| formula | space group | system | method | remark | result |
|---|---|---|---|---|---|
| tungsten hexachloride | P-3m1, no. 164 | - | r2SCAN+rVV10 | - | shortest W–Cl bond length 2.29 Å |
| SrScO(BO3) | Pnma, no. 62 | - | r²SCAN | - | static εr 12.2 |
| Fe3Al2Si4 | Cmcm, no. 63 | - | r2SCAN + SOC | The undoped crystal's own electrons and holes change the coefficient by 10 μV/K or more up to 10²¹ per cm³ at 300 K, up to 10²¹ at 600 K and up to 10²¹ at 900 K, and the second set's often at heavier doping and lower temperature too. Those values hang on the overlap, and on giving electrons and holes the same relaxation time | intrinsic conductivity per unit relaxation time (σ/τ) at T = 300 K 210 ×10¹⁸ per Ω m s; intrinsic conductivity per unit relaxation time (σ/τ) at T = 600 K 210 ×10¹⁸ per Ω m s; intrinsic conductivity per unit relaxation time (σ/τ) at T = 900 K 210 ×10¹⁸ per Ω m s |
| Rb2Si2S5 | C2/c, no. 15 | for T = 300 K | r2SCAN+rVV10 | - | lattice thermal conductivity along the a axis 0.54 W/m·K; κ_lat (b axis) 0.44 W/m·K; c-axis phonon thermal conductivity kph 0.45 W/m·K |